Calculated properties

| Formula | Space group | System | Method | Result |
|---|---|---|---|---|
| α-Al<sub>2</sub>O<sub>3</sub> | - | C dopant on an O site paired with a Ge dopant on an Al site, charge state -1, C1 symmetry | r2SCAN meta-GGA | d(C–Ge) at the defect 1.768 Å; net integrated spin magnetization 0 μ_B |
| diamond-cubic Ge | Fd-3m | C interstitial, C_2v-symmetric defect with net charge +1, using the measured cell parameters | DFT (PBEsol) | minimum C-Ge bond distance at the defect in the 64-site cell with one k-point 1.859 Å |
| wurtzite AlN | - | C dopant on a N site paired with a Ge dopant on an Al site, q = +1, point group Cs | RPBE at r2SCAN's lattice | d(C–Ge) at the defect 1.887 Å |